Computed values

rev-vdW-DF2 gives the reaction ScI3* + AlI2* → AlI3* + ScI2* on Al/Sc-terminated Al3Sc(111) (remark: the barrier may be too low, as DFT didn't follow the whole path) a Sc-I distance in the transition state (breaking bond) of 3.60 Å, a I-Al distance in the transition state (forming bond) of 2.81 Å, a magnitude of the transition state's imaginary frequency (rigid slab) of 28 cm-1, a net Bader charge on the adsorbate in the transition state of -0.95 e and a zero-point correction to the forward barrier of -0.01 eV.